Computed values

| Crystal | Symmetry | System | Functional | Remark | Result | experimental value |
|---|---|---|---|---|---|---|
| rhombohedral Mg<sub>4</sub>Ag<sub>3</sub> | R-3, #148 | point defect V<sub>Mg</sub><sup>×</sup> (next to 6 Ag and 8 Mg), supercell of 28 atoms, under silver-rich conditions | HSE06 | doubtful: it includes the strain energy of another functional's geometry | formation energy E<sub>f</sub> -0.13 eV | - |
| tetragonal Y<sub>3</sub>Te<sub>2</sub>Se | I4/mmm, #139 | (0 0 1) facet, film thickness 9.1 Å | LDA | doubtful: it includes the strain energy of another functional's geometry | surface energy γ 0.42 J/m² | - |
| triclinic Sn<sub>3</sub>Ge<sub>4</sub>Si<sub>5</sub> | P1, #1 | point defect V<sub>Ge</sub><sup>×</sup> (site 1 of 4), supercell size: 24 atoms, reference: pure elements | PET-OMAD-S (machine-learned potential) | - | formation energy E<sub>f</sub> 1.46 eV | - |
| CdInAsS | R3m | (11-20) surface, 8.5 Å film | HSE06 | - | E<sub>vac</sub> − E<sub>CBM</sub> 3.86 eV | - |
| tetragonal Y<sub>2</sub>SiS | I4<sub>1</sub>/amd, #141 | - | r²SCAN | - | E<sub>f</sub> -1.65 eV atom⁻¹ | - |
| tetragonal Ag<sub>3</sub>CuIn<sub>8</sub> | P422, #89 | point defect Cu<sub>Ag</sub><sup>×</sup> (site 1 of 3), 24-atom simulation cell | r²SCAN | - | average outward displacement of the defect's nearest neighbors -0.081 Å; largest host-atom relaxation distance 0.091 Å | - |
| tetragonal SrRuAgP | P4/nmm, #129 | point defect V<sub>Ru</sub><sup>×</sup>, 32-atom simulation cell | r²SCAN | - | average outward displacement of the defect's nearest neighbors -0.091 Å; largest host-atom relaxation distance 0.096 Å | - |
| ZnTe | F-43m | - | HSE06 | - | lattice parameter along the a axis 6.145 Å | a = 6.1 Å (cubic) |